Crystal	Symmetry	System	observed	Theory	Remark	Result
ordered Sn0.375Ge0.375Si0.25	P3m1	neutral antisite Sn on the Si sublattice (next to 1 Ge and 3 Sn), 32-atom cell, from the pure elements	-	DFT-r2SCAN	doubtful: it includes the strain energy of another functional's geometry	energy of formation 0.0 eV
Sn3HgSeTe3	Amm2	-	-	mBJ	-	computed bandgap 0.0 eV
HfPtS4	P2/m	-	-	PBE+D3(BJ)	-	ΔHf -1.0 eV/atom
CoAuZn2	P4/mmm	-	-	DFT-PBE	-	lowest zone-centre optic mode frequency (negative when imaginary) 101.6 1/cm
Si3GeO8	P1	neutral O vacancy (site 2 of 8), 24-atom cell, from the pure elements	-	MACE-MPA-0 (machine-learned potential)	-	energy of formation 4.8 eV
ordered Ge0.2Si0.8C	R3m	-	-	DFT-PBEsol	-	cell parameter a 3.115 angstrom; c-axis length 38.27 angstrom; density 3.794 g/cm3; avg. NN distance rNN 1.898 angstrom; average distance d_avg from Ge to the 4 nearest atoms 1.949 angstrom
Ag2CuSn	Pmm2	-	-	DFT-PBEsol	-	ΔHf 0.0 eV/atom
Al5CuNi4	C2/m	-	-	DFT-PBEsol	-	ΔHf -0.5 eV/atom
silicon carbide	I-4m2	neutral interstitial Li atom, under +1% of biaxial strain in the (001) plane, 32-atom cell	undoped SiC (α, P63mc): band gap = 3.03 eV	GFN1-xTB (tight binding)	-	computed largest spacing between adjacent energy levels near the Fermi level 1.794 eV; computed energy gap between occupied and unoccupied states 0.000 eV
Mo3Fe3Al2C2	P-4m2	-	-	DFT-PBE	-	density of states within about 0.4 eV of the Fermi energy 0.835 states/eV per atom; near-EF spin polarization -24.05 %; arithmetic mean of the Voigt and Reuss shear moduli 94.80 GPa; Hill-averaged Young's modulus 246.9 GPa; second-order elastic constant C11 396.2 GPa; second-order elastic constant C12 110.8 GPa
yttrium(III) selenide	R-3m	2D slab, 3 layers	-	DFT-r2SCAN	-	electron affinity (EA) 4.7 eV
CrSb2	Pnnm	(010) surface, 6.8 Å film	-	DFT-PBEsol	-	E_surf 1.0 J/m^2